DFT results

When the $\mathrm{Al_{Si}}$-$\mathrm{Cr_{i}}$ associate in diamond cubic Si (charge 0, spin 5/2, about C3v symmetry, nucleus: Si with 4 Si at 2.32 to 2.41 Å and 1 Cr at 2.50 Å, 2.5 Å from the atom with the most spin, mean of 3 alike) is calculated with PBEsol on HSE06 geometries, the atomic spin population (Voronoi partitioning) is 0.119 electrons.
We ran r2SCAN on HSE06 geometries on the $\mathrm{As_{Si}}$-$\mathrm{V_{Si}}$ associate in 4H-SiC (4H polytype, charge -2, spin 1/2, on the quasi-cubic site of Si and the quasi-cubic site of Si, about C1 symmetry, nucleus: Si with 4 C at 1.84 to 1.90 Å, 1.84 Å from the atom with the most spin) and found that its atomic spin population (Voronoi partitioning) is 0.010 electrons.
We ran r2SCAN on HSE06 geometries on the $\mathrm{F_{O}}$-$\mathrm{V_{O}}$ associate in monoclinic HfO$_{2}$ (charge -2, spin 1/2, on the O site with 4 Hf at a mean 2.20 Å and the O site with 3 Hf at a mean 2.08 Å, about C1 symmetry, nucleus: Hf with 6 O at 2.06 to 2.27 Å, 3.3 Å from the atom with the most spin) and found that its atomic spin population (Voronoi partitioning) is 0.075 electrons.
We ran hybrid DFT (HSE06) on the $\mathrm{F_{i}}$-$\mathrm{H_{i}}$ associate in alpha-quartz SiO$_{2}$ (charge -1, spin 1/2, about C1 symmetry, nucleus: F with 1 Si at 1.70 Å, part of the defect, 2.55 Å from the atom with the most spin) (remark: this charge is never the stable one) and found that its atomic spin population (Voronoi partitioning) is 0.009 electrons and its spin-up minus spin-down p occupation in the atom's PAW sphere is 0.008 electrons.